amorphous oxide with a metal composition of In:Ga:Zn = 1:3:6, O atom (bonded to 1 In, 2 Ga and 1 Zn; 3.54 Å from the defect) at interstitial H (charge -1; as H on metal; nearest metals Zn at 1.6 Å, Zn at 1.8 Å, Ga at 2.5 Å, Zn at 3.1 Å and In at 3.2 Å) | DFT-r2SCAN (remark: such values missed their lab check; a learned potential made the glass; usually not the lowest form at this charge) | ¹⁷O quadrupolar coupling constant C_Q: -1.45 MHz | EFG asymmetry parameter η: 0.52
uncovered (111) face of rhodium, C atom (in C2H5; bonded to 3 H and C; one of 2 alike) of the adsorbed product of the step ZnEt* → Zn* + Et* (earlier: ZnEt2 dissociates at its bond to Et), surface coverage 1.01 nm⁻² | r²SCAN on r²SCAN+rVV10 geometries (remark: the product may have lower forms) | atoms-in-molecules (AIM) charge on C in the ground state: -0.05 e | net Bader charge of the core-ionized carbon atom, core-hole charge included: -1.12 e | Bader electron gain ΔN of the adsorbate in response to core ionization (overestimates the transferred charge): 0.60
NbSi₂ (space group P6₂22, No. 180), C40 structure, (112̄0)[0001] shear, all other stress components relaxed | RPBE (remark: the same calculation in r2SCAN missed its lab check; in r2SCAN an instability sets in before the peak) | theoretical shear strength at the first true-stress peak: 21.0 GPa
surface reaction cyclo[CCHCH₂CH₂CHCHCHCH]ad → cyclo[CCHCH₂CHCHCHCHCH]ad + Had on Al/Cu-terminated θ-CuAl₂(101) | harmonic transition-state theory on rev-vdW-DF2 (remark: this method missed its lab check on barriers; the barrier may be too low, as DFT didn't follow the whole path) | log10 of the forward rate constant in s⁻¹ at 200 °C: 0.8 | log10 of the forward rate constant in s⁻¹ at 300 °C: 3.0 | log10 of the forward rate constant in s⁻¹ at 400 °C: 4.6 | log10 of the reverse rate coefficient in s⁻¹ per surface site at 300 °C, for unit coverages of the reacting species: 3.6
beta-N₄Si₃, (C_Si + Ge_Si) complex, charge +1, spin 1/2, about C1 symmetry, nucleus: N with 2 Si at 1.73 to 1.74 Å and 1 Ge at 1.82 Å, 2.74 Å from the atom with the most spin | DFT-HSE06 | ¹⁴N HFC principal value Aii (lowest in magnitude): 3.78 MHz | principal component of A(¹⁴N) with the second-largest magnitude: 3.85 MHz | ¹⁴N HFC tensor principal value of greatest magnitude: 17.8 MHz | core-polarization correction to the ¹⁴N Fermi-contact hyperfine coupling: -4.48 MHz
fluorinated (001) surface of monoclinic HfO₂ with a bridging F coverage of 7.6 nm⁻², Cl atom (bonded to B; one of 2 alike) of intact adsorbed BCl3, surface coverage 0.95 nm⁻² | HSE06 ΔSCF on r²SCAN+rVV10 geometries (remark: its lab check passed, but had no case like this; one of several forms of this termination; the surface is metastable, as it has a lower form; partly dissociated, with a bond stretched by over 18%) | Cl 2p3/2 BE (vs. E_vac of the adsorbate-free surface, one-point calibration to experiment): 204.33 eV
amorphous oxide with a metal composition of In:Ga:Zn = 2:3:1, O vacancy with one H 4.0 Å away (charge 0; as H on metal; the missing O was bonded to 2 In and 2 Ga; the metals nearest to the vacant site are In at 1.7 Å, Zn at 1.8 Å, Ga at 2.2 Å, Ga at 3.2 Å and Ga at 3.6 Å) | LAK on r²SCAN geometries (remark: not checked against measurements; a learned potential made the glass; it may ionize in a larger cell; this form is never the stable one in HSE06) | standard deviation of the full EPR spectrum due to In, Ga and H hyperfine splittings: 171.3 mT | overall ESR hyperfine broadening from In, Ga and H nuclei (standard deviation σ, single dominant nucleus excluded): 27.6 mT | spin participation ratio (as a fraction of a cell of about 170 atoms): 0.050
monoclinic O₂Zr, (Cl_O + Nb_Zr) complex, charge -1, spin 1/2, on the O site with 3 Zr at a mean 2.09 Å, about C1 symmetry, nucleus: O with 3 Zr at 2.09 to 2.26 Å and 1 Nb at 2.18 Å, 2.18 Å from the atom with the most spin | PBEsol on HSE06 geometries | isotropic ¹⁷O HFCC: 0.28 MHz | electron–nuclear dipolar coupling constant T for ¹⁷O (A∥ = A_iso + 2T): -3.64 MHz | ¹⁷O quadrupole coupling constant: -1.79 MHz | spin density integrated over the atom's Voronoi cell: 0.036 electrons
reaction AlCl* + H* → Al* + HCl* on Al/Cu-terminated η2-CuAl(001) (axes b < c < a) | harmonic transition-state theory on optB88-vdW//rev-vdW-DF2 (remark: the same calculation in rev-vdW-DF2 missed its lab check on barriers) | log10 of the forward rate constant in s⁻¹ at 200 °C, per site at unit coverages: -6.8 | log10 of the forward rate constant in s⁻¹ at 300 °C, per site at unit coverages: -3.3 | log10 of the forward rate constant in s⁻¹ at 400 °C, per site at unit coverages: -0.8 | log10 of the reverse rate coefficient in s⁻¹ per surface site at 300 °C, for unit coverages of the reacting species: 10.5
clean (101̄0)-oriented AlN surface, O atom (bonded to C, and to Al of the surface; O-C 1.19 Å, O-surface Al 1.97 Å) of intact adsorbed CoCp(CO)2, surface coverage 1.08 nm⁻² | r²SCAN on r²SCAN+rVV10 geometries | atoms-in-molecules (AIM) charge on O in the ground state: -1.31 e | net Bader charge of the core-ionized oxygen atom, core-hole charge included: -0.80 e | Bader electron gain ΔN of the adsorbate in response to core ionization (overestimates the transferred charge): 0.24
MoO₂Cl₂* dissociation to MoOCl₂* + O* on Al/Mo(110) with 14.3 Al atoms/nm², slab area 1.12 × 10⁻¹⁴ cm² per cell | harmonic transition-state theory on rev-vdW-DF2 (remark: this method missed its lab check on clean surfaces' barriers; it may split as it lands; may be too fast, as any rise to the separated fragments isn't counted) | log10 of the forward rate constant in s⁻¹ at 200 °C: 7.9 | log10 of the forward rate constant in s⁻¹ at 300 °C: 8.9 | log10 of the forward rate constant in s⁻¹ at 400 °C: 9.6
α-cristobalite SiO2(101) with 4.9 single silanols per nm², band of the umbrella of CH3 bonded to N (mixed with the antisymmetric deformation of CH3 bonded to N; 6 modes per cell) at the reacting site after the step B-O-H* + Hf(NMe2)4 → B-O-Hf(NMe2)3* + HNMe2 (earlier: BCl3 binds at O-H and loses Cl as HCl, then H2O replaces the grafted group's Cl with OH, releasing HCl (twice)), 1.6 nm² cell | r²SCAN+rVV10 (remark: such values missed their lab check in r2SCAN+rVV10; the product may have lower forms) | intensity-weighted centroid of the harmonic frequencies: 1440 cm^-1 | ω_harm (D in place of H): 1086 cm^-1
4H-CSi, Ga dopant on a Si site neighboring a vanadium dopant on a Si site, lowest-energy configuration for each charge state | DFT-HSE06 (remark: the pair may not be bound; not checked against measurements) | P_min (q = -2, EF at VBM), lowest principal value of the elastic dipole tensor Pij (P > 0 for expansion): 14.7 eV | intermediate principal double-force moment of the defect (elastic dipole, positive = expansive), charge -2, Fermi level at the top of the valence band: 15.1 eV | P_max(q = -2, EF = E_VBM), largest eigenvalue of the elastic dipole tensor (positive = expansion): 18.4 eV
HfO₄Zr (space group Cmmm, No. 65), Ag_Hf | DFT-r2SCAN (remark: the spin is unsure) | number of singly occupied orbitals in the +1 charge state: 0.0 | number of singly occupied orbitals in the 0 charge state: 1 | number of singly occupied orbitals in the -2 charge state: 1 | number of singly occupied orbitals in the -3 charge state: 0.0 | Ag site-projected magnetic moment inside the PAW augmentation sphere, defect charge 0: 0.31 Bohr magnetons | Ag site-projected magnetic moment inside the PAW augmentation sphere, defect charge -2: 0.50 Bohr magnetons
2H-MoS₂, (C_S + Cl_S) complex, 2H polytype, at the measured lattice, charge 0, C3v symmetry, local vibrational mode: the highest of 2, 2-fold degenerate | DFT-HSE06 | harmonic wavenumber: 611 cm^-1
reaction Ir(MeCp)(chd)* → Ir(MeCp)* + chd* on Ir(211) precovered with 1.6 (MeCp) per nm², 1.82 nm² cell, chd: 1,3-cyclohexadiene | r²SCAN+rVV10//rev-vdW-DF2 (remark: the same calculation in rev-vdW-DF2 missed its lab check on clean surfaces' barriers) | transition-state energy relative to the gas-phase reactant: -2.51 eV
OH-terminated α-Al₂O₃(11̄02) with 4.1 terminal OH nm⁻² and 4.1 bridging OH nm⁻², band of the umbrella of CH3 bonded to Si (3 modes per cell) at the reacting site after the step O-H* + SiMe3(NMe2) → O-SiMe3* + HNMe2, computational cell 1.2 nm² in area | rev-vdW-DF2 (remark: such values missed their lab check in r2SCAN+rVV10; the product may have lower forms) | intensity-weighted centroid of the harmonic frequencies: 1230 cm^-1
the gas-phase ligand exchange MoOF4 + Al(C2H5)3 → MoO(C2H5)F3 + Al(C2H5)2F | PW6B95-D3(BJ)//ωB97X-D3(BJ) (remark: not checked against measurements) | 298 K enthalpy of the transition structure for elementary step 2 of 2 on the singlet PES relative to infinitely separated reactants: -70.7 kJ mol⁻¹
SiMe3(NHSiMe3) adsorbed on hydroxylated bixbyite In2O3(111), with 3.4 bridging OH per nm², undissociated, 0.56 molecules/nm² | HSE06-D3//r²SCAN+rVV10 (remark: not checked against measurements) | energy of adsorption, negative when adsorption is favorable: -1.23 eV
interstitial W solute atom in hydrogenated amorphous silicon carbonitride SiCN:H (21% H), charge state +3, EF at midgap, averaged over the lowest-energy site of each cell | HSE06 on r²SCAN geometries (remark: not checked against measurements; the glass is a bond-switching model; the guest binds to a flaw of the glass in some cells; the glass settled further in some cells) | incorporation energy relative to an isolated W atom: -3.18 eV
bixbyite O₃Y₂, Bi_Y, charge +1, spin 1/2, on the Y site with 6 O at a mean 2.28 Å, about S6 symmetry, nucleus: Bi with 6 O at 2.25 to 2.26 Å, part of the defect and with the most spin | r²SCAN on HSE06 geometries (remark: this charge is never the stable one) | spin density integrated over the atom's Voronoi cell: 0.177 electrons
diamond (C), (Ge_C + Mg_C) complex, net magnetization 1 μB (q = +1), 0 μB (q = 0) | HSE06 + one-dimensional multiphonon theory (remark: it has rearranged away from the named sites; from an extrapolated curve; other routes probably dominate; depends on where the coupling is taken; such values missed their lab check badly, and real capture can be far faster) | direct multiphonon hole capture cross-section at room temperature, charge state 0: 3.6e-16 cm² | direct multiphonon hole capture cross-section at 150 K, charge state 0: 3.7e-16 cm² | direct multiphonon hole capture cross-section at 450 K, charge state 0: 4.7e-16 cm² | direct multiphonon hole capture coefficient at room temperature for the defect in charge state 0: 5.4e-09 cm³/s | Ea(σp) near 300 K, q = 0 before capture: 0.01 eV
aqueous reaction Sc(OH)₂(H₂O)-OSi(OH)₃ + H₃PO₄ (Sc–O cleavage, Sc silicate cluster model), 3 extra explicit H2O, [etchant] = 1 M, incoming ligand coordinates to the metal first | r²SCAN-D4/SMD//B3LYP-D4 (remark: this method missed its lab check; includes the metal's uptake of water; the metal may hold too few waters; forms with a further bridge, which can be much lower, were left out) | relative Gibbs energy of the pre-reactive complex (25 °C, separated reactants as zero): -92.3 kJ mol⁻¹ | G(TS1) − G(separated reactants) for Sc–O formation at 25 °C: -70.1 kJ mol⁻¹ | G_rel of the 1st intermediate (intact bond, new metal-bound group other than H2O, T = 25 °C, referenced to separated reactants): -122.1 kJ mol⁻¹ | G(TS2) − G(separated reactants) for H transfer at 25 °C: -88.7 kJ mol⁻¹ | relative free energy of the bond-intact second intermediate bearing a new non-aqua ligand on the metal (25 °C, sum of isolated reactants set to zero): -89.0 kJ mol⁻¹ | Gibbs free energy change from the isolated reactants to transition state 3 (scandium–oxygen bond scission) at 25 °C: -76.1 kJ mol⁻¹
(011̄2) InF₃, ligand transfer F* + Al(C2H5)3 → C2H5* + AlF(C2H5)2, which hands C2H5 to a top In atom (originally bonded to 6 F), periodic surface cell, 1.17 nm² in area | ωB97M-V//r²SCAN+rVV10 (remark: r2SCAN+rVV10 missed its lab check on barriers; a lower path may exist; the saddle may be that of another motion) | Ea from the adsorbed state: 0.52 eV | ETS relative to the separated reactants: -1.73 eV | barrier for the reverse step, starting from the adsorbed products: 0.48 eV